First-principles data

antifluorite Be2B (Fm-3m), (210) surface
functional: PBEsol
surface energy γ: 1.7 J/m^2

cubic BiCoSe (P2_13), (110)-oriented surface, non-spin-polarized
functional: r2SCAN+rVV10
remark: may be polar
surface energy γ: 1.1 J/m^2

tetragonal HgBeTe2 (I-42d), (110)-oriented surface
functional: r2SCAN+rVV10
surface energy γ: 0.4 J/m^2

NbV2 (Fd-3m), (331) surface
functional: r2SCAN+rVV10
surface energy γ: 3.1 J/m^2

cubic Sr4Ga11Ge12 (Pm-3n), (110)-oriented surface
functional: r2SCAN
surface energy γ: 0.7 J/m^2

orthorhombic AgSCN (Pnnm), (001) surface
functional: r2SCAN
surface energy γ: 0.1 J/m^2

tetragonal MnAg3 (I4/mmm), (114)-oriented surface
functional: r2SCAN
surface energy γ: 1.0 J/m^2

orthorhombic HoScZn (Pnma), (201)-oriented surface
functional: PBEsol
surface energy γ: 1.3 J/m^2

rhombohedral ordered Sn0.5Ge0.5Se0.5S0.5 (R3m), (01-12)-oriented surface
functional: r2SCAN+rVV10
surface energy γ: 0.4 J/m^2

CsLiGa2S2Cl4 (P1), (010) surface
functional: r2SCAN
surface energy γ: 0.2 J/m^2

monoclinic Na2BaMo2O8 (C2/c), (211)-oriented surface
functional: r2SCAN
surface energy γ: 0.3 J/m^2

cubic PbGa4S4 (Pa-3), (111)-oriented surface
functional: r2SCAN
surface energy γ: 0.5 J/m^2

hexagonal Mn3Bi2Sb (P6_3/mmc), (10-13)-oriented surface
functional: r2SCAN
surface energy γ: 0.7 J/m^2

CaTi(BO3)2 (R-3), (01-12) surface
functional: r2SCAN
surface energy γ: 0.8 J/m^2

orthorhombic Ca3PtP2 (Pnma), (013)-oriented surface
functional: r2SCAN
surface energy γ: 0.7 J/m^2

monoclinic Cs2AgTaTe4 (C2), (010)-oriented surface
functional: r2SCAN+rVV10
surface energy γ: 0.2 J/m^2

LiMg2SbP (P21), (11-1) surface
functional: r2SCAN+rVV10
surface energy γ: 0.7 J/m^2

hexagonal CoIrAl6 (P-6m2), (0001)-oriented surface, non-spin-polarized
functional: r2SCAN
surface energy γ: 1.6 J/m^2

hexagonal LiBaSb (P6_3/mmc), (10-13)-oriented surface
functional: r2SCAN+rVV10
remark: perhaps lowered by a distortion
surface energy γ: 0.7 J/m^2

Ga9Al3O17 (R3m), (0001) surface
functional: r2SCAN
remark: may be polar
surface energy γ: 0.8 J/m^2

rhombohedral CaTaN2 (R-3m), (10-14)-oriented surface
functional: PBEsol
surface energy γ: 1.0 J/m^2

orthorhombic GdAgTi2O6 (Pmn2_1), (110)-oriented surface
functional: r2SCAN
surface energy γ: 1.1 J/m^2

sulvanite-type copper tantalum telluride, (100)-oriented surface, differently terminated
functional: r2SCAN
remark: may be polar
surface energy γ: 0.5 J/m^2

tetragonal Cu2SiP2 (I-42d), (101)-oriented surface
functional: r2SCAN
surface energy γ: 0.7 J/m^2